First-principles data

When Ca,Ta co-doped antipolar orthorhombic Pbca HfO$_{2}$ with 3.12% Ca and 6.25% Ta on the cation sites (zero external stress, random alloy modelled by one Hf$_{29}$Ta$_{2}$CaO$_{64}$ SQS) is calculated with r²SCAN+rVV10, the mean Bader charge of Ta is 3.04 e, the mean Bader charge of Hf is 2.73 e, the mean Bader charge of Ca is 1.58 e and the mean Bader charge of O is -1.36 e.